{"compound": "RuOF4(ads) on B-precovered Ru(0001) with an B areal density of 23.6 × 10^14 cm⁻²", "system": "simulation cell of 1.02 nm² in the surface plane", "method": "optB88-vdW//rev-vdW-DF2", "remark": "the same calculation in rev-vdW-DF2 missed its lab check on clean surfaces; it may split as it lands; the layer has a lower arrangement that the search missed; the search may have missed a lower arrangement of the layer", "ΔE_ads (negative for stable adsorption) [eV]": -4.88}
{"compound": "H2O2 adsorbate on Ir(111) with an existing adlayer of 1.9 C5H4Me per nm²", "system": "simulation cell of 1.61 nm² in the surface plane", "method": "rev-vdW-DF2", "remark": "this method missed its lab check on clean surfaces", "ΔE_ads (negative for stable adsorption) [eV]": -0.70}
{"compound": "CO adsorbed on the Mo(110) surface with 2.3 preadsorbed acetylacetonate ligands per nm²", "system": "1.75 nm² cell, acac: acetylacetonate", "method": "r2SCAN+rVV10//rev-vdW-DF2", "remark": "the same calculation in rev-vdW-DF2 missed its lab check on clean surfaces; the layer has a lower arrangement that the search missed", "ΔE_ads (negative for stable adsorption) [eV]": -2.29}